Computed values

Within r2SCAN+U, monoclinic LiFe<sub>2</sub>CrO<sub>4</sub> (space group C2, No. 5) is found to have a site magnetic moment (max.) of 3.43 Bohr magnetons.

hexagonal IrAl<sub>3</sub> (space group P6<sub>3</sub>/mmc, No. 194) was studied in r2SCAN meta-GGA, where its ρ equals 7.42 g/cc, its energy relative to competing phases equals -15 meV per atom, its E<sub>coh</sub> equals 5.22 eV per atom and its D(E<sub>F</sub>) equals 0.22 per eV per atom.